PBEsol predicts that a neutral Cl vacancy in beta-ThCl4 (calculated in a cell of 30 atoms) has a net spin magnetisation per cell of 1 μB and a maximum site-projected spin moment of 0.199 μB.
MACE-MPA-0 (machine-learned potential) gives the (010) facet of B33 NiZr (No. 63) (14.8 Å thick film) a surface energy γ of 1.45 J m⁻².
Measurements on BN (cubic, F-43m) find an electron affinity of -0.3 eV. HSE03 predicts that the (11-20) facet of w-BN (No. 186) (5.1 Å thick film) has a CBM depth below vacuum of 2.21 eV.
MACE-MPA-0 (machine-learned potential) gives a neutral Zr vacancy in ordered Hf0.5Zr0.5C (No. 166) (28-atom supercell, referenced to the pure elements) a defect formation energy of 7.79 eV.